Calculated properties

[r2SCAN with HSE06 band edges] SrTiSiO₅ (space group C2/c) (remark: only lower bounds): n type limit below conduction band = -0.42 eV
[r2SCAN with HSE06 band edges] 27R-silicon carbide (remark: only lower bounds): n type limit below conduction band = -1.55 eV
[r2SCAN+rVV10 with HSE06 band edges] AuSeO₃ (space group P1̄): n type limit below conduction band = 0.65 eV
[r2SCAN with HSE06 band edges] Ba₈In₈O₁₉ (space group Cm): n type limit below conduction band = 0.13 eV
[r2SCAN with HSE06 band edges] SrCuSbOSe₂ (space group P2₁/m): n type limit below conduction band = 0.97 eV
[r2SCAN with HSE06 band edges] (H₃O)LiSO₄ (space group Pna2₁) (remark: only lower bounds): n type limit below conduction band = 4.12 eV